DFT results

low-density amorphous InGaZnO4 (5.24 g/cm³), In atom (bonded to 5 O; 3.97 Å from the defect) at interstitial H (charge -1; as a hydroxyl; nearest metals Ga at 2.5 Å, In at 2.6 Å, In at 2.9 Å, Ga at 2.9 Å and In at 3.0 Å); r2SCAN (remark: such values missed their lab check, which had only other elements; a learned potential made the glass; metals trap two of the electrons, and in HSE06 such forms are almost never as stable as charge +1; includes a lasting rearrangement of the glass); QCC C_Q for In-115 159 MHz; electric field gradient asymmetry parameter 0.33